{"formula": "adsorbate-free Co(0001)", "case": "surface Co atom (bonded to H and 9 Co, and to Al of the adsorbate; level with the adsorbate-free surface's top heavy atom) beside the adsorbed product of the step AlHMe2 → AlMe2* + H*, adsorbed at an areal density of 1.19/nm²", "xc": "r2SCAN ΔSCF on r2SCAN+rVV10 geometries", "remark": "its lab check passed, but had no case like this; the product may have lower forms; about the mean of a spin-split line", "core-level Co 2p3/2 binding-energy shift (relative to the substrate's own line) [eV]": -0.04, "initial-state part of the Co 2p3/2 shift (relative to the substrate's own line) [eV]": -0.13, "final-state (screening) part of the Co 2p3/2 shift (relative to the substrate's own line) [eV]": 0.09}